wurtzite AlN (space group P63mc), Au on Al's site, charge +2, spin 1, about C3v symmetry, nucleus: N with 4 Al at 1.91 to 2.13 Å, 3.03 Å from the atom with the most spin by hybrid DFT (HSE06) => ¹⁴N HFC principal value A_ii (lowest in magnitude) 0.55 MHz, intermediate-magnitude principal value of the ¹⁴N hyperfine tensor 0.55 MHz, ¹⁴N hyperfine A-tensor eigenvalue with the largest absolute value 1.07 MHz, core-polarization correction to the ¹⁴N Fermi-contact hyperfine coupling -0.70 MHz